DFT results

formula  symmetry  case  method  remark  result
(2×2)-O_hcp/Ru(0001) at θ_O = 0.25  -  C atom (bonded to O and 3 C) of intact adsorbed tBuOH, adsorbed at a surface density of 0.99 × 10¹⁴ per cm²  PBEsol ΔSCF on r²SCAN+rVV10 geometries  not checked against measurements; the hole is probably overscreened in this small cell  core-level C 1s binding-energy shift (relative to C bonded to O and 3 C in gaseous tBuOH, after adding the adsorbate-free surface's work function) -0.39 eV
α-cristobalite SiO2(101) with 4.9 Si-CH3 per nm²  -  C atom (bonded to 3 H and Al; one of 2 alike) of intact adsorbed AlMe2Cl, coverage 0.61 per nm²  HSE06 ΔSCF on r²SCAN+rVV10 geometries  not checked against measurements  core-level C 1s binding-energy shift (relative to C bonded to 3 H and Al in gaseous AlMe2Cl) -1.92 eV
fluorinated monoclinic HfO2(-111), with 18.3 F per nm²  -  C atom (bonded to 3 H and Si; one of 3 alike) of intact adsorbed SiMe3Cl, coverage 0.76 per nm²  r²SCAN ΔSCF on r²SCAN+rVV10 geometries  not checked against measurements; the surface is metastable, as it has a lower form; a bond of the surface opens  core-level C 1s binding-energy shift (relative to C bonded to 3 H and Si in gaseous SiMe3Cl) 0.82 eV; initial-state part of the C 1s shift (relative to C bonded to 3 H and Si in gaseous SiMe3Cl) 1.69 eV; final-state (screening) part of the C 1s shift (relative to C bonded to 3 H and Si in gaseous SiMe3Cl) -0.87 eV
clean monoclinic ZrO$_{2}$(-111) surface  -  C atom (in C3H9Si; bonded to 3 H and Si; one of 3 alike) of reacted SiMe3(NHSiMe3) (split into C3H9Si (on O) and C3H10NSi (on Zr)), adsorbed at a surface density of 0.75 × 10¹⁴ per cm²  r²SCAN ΔSCF on r²SCAN+rVV10 geometries  not checked against measurements; other products may be lower  core-level C 1s binding-energy shift (relative to C bonded to 3 H and Si in gaseous SiMe3(NHSiMe3)) -0.27 eV; initial-state part of the C 1s shift (relative to C bonded to 3 H and Si in gaseous SiMe3(NHSiMe3)) 0.68 eV; final-state (screening) part of the C 1s shift (relative to C bonded to 3 H and Si in gaseous SiMe3(NHSiMe3)) -0.95 eV
pristine Ir(111)  -  C atom (bonded to H and 2 C, and to 2 Ir of the surface) of intact adsorbed RuCp2, adsorbed at a surface density of 0.98 × 10¹⁴ per cm²  r²SCAN ΔSCF on r²SCAN+rVV10 geometries  not checked against measurements; partly dissociated, with a bond stretched by over 18%; at best metastable, as a reacted form is lower  core-level C 1s binding-energy shift (relative to C bonded to H, 2 C and Ru in gaseous RuCp2, after adding the adsorbate-free surface's work function) -0.11 eV; initial-state part of the C 1s shift (relative to C bonded to H, 2 C and Ru in gaseous RuCp2, after adding the adsorbate-free surface's work function) 2.69 eV; final-state (screening) part of the C 1s shift (relative to C bonded to H, 2 C and Ru in gaseous RuCp2, after adding the adsorbate-free surface's work function) -2.80 eV
dimerized Si(100) (2×1) with a monolayer of H, one on each dimer atom  -  C atom (in C10H10Ni; bonded to H and 2 C, and to Si of the surface; one of 2 alike) of reacted NiCp2 (inserted into a surface Si-Si bond), adsorbed at a surface density of 0.85 × 10¹⁴ per cm²  r²SCAN ΔSCF on r²SCAN+rVV10 geometries  not checked against measurements; other products may be lower  core-level C 1s binding-energy shift (relative to C bonded to 4 H in gaseous CH4) -1.89 eV; initial-state part of the C 1s shift (relative to C bonded to 4 H in gaseous CH4) 1.47 eV; final-state (screening) part of the C 1s shift (relative to C bonded to 4 H in gaseous CH4) -3.36 eV
a-Al$_{2}$O$_{3}$ functionalized with OH at 7.2 groups/nm²  -  C atom (bonded to H and 2 C, and to Al of the surface) of intact adsorbed MgCp2, adsorbed at a surface density of 0.90 × 10¹⁴ per cm²  r²SCAN ΔSCF on r²SCAN+rVV10 geometries  not checked against measurements; one small patch, and a learned potential made the glass; the surface is metastable, as it has a lower form; partly dissociated, with a bond stretched by over 18%; a bond of the surface opens  core-level C 1s binding-energy shift (relative to C bonded to H, 2 C and Mg in gaseous MgCp2) -1.62 eV; initial-state part of the C 1s shift (relative to C bonded to H, 2 C and Mg in gaseous MgCp2) -0.81 eV; final-state (screening) part of the C 1s shift (relative to C bonded to H, 2 C and Mg in gaseous MgCp2) -0.81 eV
bare a-InGaZnO$_{4}$ surface  -  C atom (bonded to 2 H, O and C) of intact adsorbed EtOH, adsorbed at a surface density of 0.86 × 10¹⁴ per cm²  HSE06 ΔSCF on r²SCAN+rVV10 geometries  not checked against measurements; one small patch, and a learned potential made the glass  core-level C 1s binding-energy shift (relative to C bonded to 2 H, O and C in gaseous EtOH) 0.44 eV
Mo(110), with half a layer of O in threefold hollows (2×1)  -  C atom (bonded to 2 H, O and C) of intact adsorbed BuOH, coverage 0.89 per nm²  PBEsol ΔSCF on r²SCAN+rVV10 geometries  not checked against measurements  core-level C 1s binding-energy shift (relative to C bonded to 2 H, O and C in gaseous BuOH, after adding the adsorbate-free surface's work function) -0.46 eV
bare TiN(100)  -  C atom (bonded to 2 H, N and C) of intact adsorbed BuNH2, coverage 0.86 per nm²  r²SCAN ΔSCF on r²SCAN+rVV10 geometries  not checked against measurements; the hole is probably overscreened in this small cell  core-level C 1s binding-energy shift (relative to C bonded to 2 H, N and C in gaseous BuNH2, after adding the adsorbate-free surface's work function) -1.10 eV; final-state (screening) part of the C 1s shift (relative to C bonded to 2 H, N and C in gaseous BuNH2, after adding the adsorbate-free surface's work function) -2.09 eV
4H-SiC  P63mc  As on Si's site next to interstitial H, 4H polytype, charge 0, on the Si site with 4 C at 1.88 to 1.89 Å, atom: C with 3 Si at 1.88 to 1.91 Å and 1 As at 1.93 Å, 1.9 Å from the defect  PBEsol ΔSCF on r²SCAN geometries  such values missed their lab check  core-level C 1s binding-energy shift (relative to the same site in the perfect crystal) 0.50 eV; core-level C 1s binding-energy shift (relative to the mean over C's sites in the perfect crystal) 0.47 eV
pristine W(110)  -  C atom (in C6H5CoO; bonded to O and Co, and to 3 W of the surface) of the adsorbed product of the step CoCp(CO)2 → Co(C5H5)(CO)* + CO*, adsorbed at a surface density of 0.88 × 10¹⁴ per cm²  RPBE ΔSCF on r²SCAN+rVV10 geometries  not checked against measurements; the product may have lower forms  core-level C 1s binding-energy shift (relative to C bonded to O and Co in gaseous CoCp(CO)2, after adding the adsorbate-free surface's work function) -3.34 eV
AlN(0001) with 75% NH$_{2}$ and 25% NH$_{3}$ on the top-layer Al sites  -  C atom (bonded to H, O and 2 C) of intact adsorbed AlMe2(OiPr), adsorbed at a surface density of 1.00 × 10¹⁴ per cm²  PBEsol ΔSCF on r²SCAN+rVV10 geometries  not checked against measurements; the slab has an unscreened polarization field  core-level C 1s binding-energy shift (relative to C bonded to H, O and 2 C in gaseous AlMe2(OiPr)) -1.55 eV
CoSi$_{2}$(111) without adsorbates, its outer trilayer consisting of one Co plane between two Si planes  -  C atom (bonded to 2 H, C and S) of intact adsorbed BuSH, adsorbed at a surface density of 0.91 × 10¹⁴ per cm²  RPBE ΔSCF on r²SCAN+rVV10 geometries  not checked against measurements  core-level C 1s binding-energy shift (relative to C bonded to 2 H, C and S in gaseous BuSH, after adding the adsorbate-free surface's work function) -1.42 eV
bare, unpassivated (110) NiAl  -  C atom (bonded to 3 F, and to Al of the surface) of intact adsorbed CF3, adsorbed at a surface density of 1.08 × 10¹⁴ per cm²  r²SCAN ΔSCF on r²SCAN+rVV10 geometries  not checked against measurements; at best metastable, as a reacted form is lower  core-level C 1s binding-energy shift (relative to C bonded to 4 H in gaseous CH4, after adding the adsorbate-free surface's work function) 2.99 eV; initial-state part of the C 1s shift (relative to C bonded to 4 H in gaseous CH4, after adding the adsorbate-free surface's work function) 6.02 eV; final-state (screening) part of the C 1s shift (relative to C bonded to 4 H in gaseous CH4, after adding the adsorbate-free surface's work function) -3.03 eV
amorphous Si3N4 with 4.3 NH2 and 4.3 NH per nm²  -  C atom (bonded to 2 H and 2 C; one of 2 alike) of intact adsorbed BuNH2, coverage 0.86 per nm²  PBEsol ΔSCF on r²SCAN+rVV10 geometries  not checked against measurements; one small patch, and a learned potential made the glass; the surface is metastable, as it has a lower form; a bond of the surface opens  core-level C 1s binding-energy shift (relative to C bonded to 2 H and 2 C in gaseous BuNH2, 1.52 and 1.52 Å from its heavy neighbours) -0.59 eV